According to DFT (r2SCAN), MgNiSi in I4/mmm has a colour CIELAB (L*) of 73, a colour CIELAB (a*) of 0.00, a colour CIELAB (b*) of 3 and a colour CIELAB (C*) of 3.